Simulation summary

Zr$_{2}$Cu$_{2}$Sn (Cmmm, orthorhombic), 119Sn nuclear gamma resonance (NGR) spectrum by DFT (r2SCAN) => Sn isomer shift δ (vs. CaSnO$_{3}$ or SnO$_{2}$) 1.64 mm/s, Sn quadrupole splitting -1.34 mm/s, V$_{zz}$ at the Sn nucleus 16.1 ×10²¹ V/m², EFG asymmetry parameter η at the Sn site 0.02
Ag$_{2}$Au$_{3}$Sn$_{2}$ (P-1, triclinic), 119Sn nuclear gamma resonance (NGR) spectrum by DFT (r2SCAN) => Sn isomer shift δ (vs. CaSnO$_{3}$ or SnO$_{2}$) 2.22 mm/s, Sn quadrupole splitting -1.33 mm/s, V$_{zz}$ at the Sn nucleus 15.9 ×10²¹ V/m², EFG asymmetry parameter η at the Sn site 0.22
LaPd2Sn2 (I4/mmm), 119Sn Mössbauer spectrum by DFT (r2SCAN) => Sn isomer shift δ (vs. CaSnO$_{3}$ or SnO$_{2}$) 1.72 mm/s, Sn quadrupole splitting -0.86 mm/s, V$_{zz}$ at the Sn nucleus 10.4 ×10²¹ V/m², EFG asymmetry parameter η at the Sn site 0.00
Ni$_{3}$SnSe$_{2}$S$_{2}$ (C2, monoclinic), 119Sn nuclear gamma resonance (NGR) spectrum by DFT (r2SCAN) => Sn isomer shift δ (vs. CaSnO$_{3}$ or SnO$_{2}$) 2.16 mm/s, Sn quadrupole splitting -0.24 mm/s, V$_{zz}$ at the Sn nucleus 2.93 ×10²¹ V/m², EFG asymmetry parameter η at the Sn site 0.13